Computed values

r²SCAN+D3(BJ)-ATM gives ScKSnS4 (space group Imma) an effective mass of electrons of 0.29 m_0.
WC predicts that LaPb (space group Pm-3m) (in the LaIn lattice) has a DOS within ~0.2 eV of EF of 1.392 states/eV per atom, an average vF of 3.985 10⁵ m/s, a stiffness matrix element C11 of 8.47 GPa, a stiffness matrix element C12 of 94.84 GPa and a stiffness matrix element C44 of 0.69 GPa.
PET-OMat-S (machine-learned potential) predicts that WCu5 (space group P-62m) (remark: without LO-TO splitting) has a top zone-centre optical mode of 229 cm-1.
DFT-LDA predicts that Mg2HgZnTe4 (space group Cm) (remark: doubtful: it includes the strain energy of another functional's geometry) has a formation energy of -0.53 eV per atom.
PET-MAD-S 1.6 (machine-learned potential) predicts that ZnAl2SnN4 (space group I-42m) has a lowest optical-branch frequency at the BZ center (negative for an imaginary mode) of 176.8 cm-1.
HSE06 hybrid DFT gives Nb2AlMo (space group Fm-3m) an average volume per atom of 16.6 Å³/atom.
PET-MAD-S 1.6 (machine-learned potential) predicts that Y8Te3 (space group R-3m) (under 8 GPa) has an average volume per atom of 27.9 Å³/atom.
r²SCAN+D3(BJ) predicts that Zr3S2Se2Te2 (space group P-3m1) (biaxially strained by +1% in the (0001) plane) has an average volume per atom of 26.7 Å³/atom.
DFT (PBEsol) predicts that Co3CuAl2 (space group Cm) has a magnetization M of 0.46 μB per atom.
DFT (PBEsol) gives Nb2Fe2In (space group P4/mbm) a theoretical band gap of 0.00 eV.
DFT-LDA gives Na3LiO4 (space group Amm2) (remark: doubtful: it includes the strain energy of another functional's geometry) a formation energy of -1.26 eV per atom.
PET-OMat-S (machine-learned potential) predicts that Nd2MnReSn2 (space group P-4m2) has a Voigt–Reuss–Hill shear modulus of 30.30 GPa, a Hill-averaged Young's modulus of 80.24 GPa, a stiffness matrix element C11 of 121.5 GPa, a stiffness matrix element C12 of 50.99 GPa, a stiffness matrix element C13 of 53.62 GPa and a stiffness matrix element C33 of 125.3 GPa.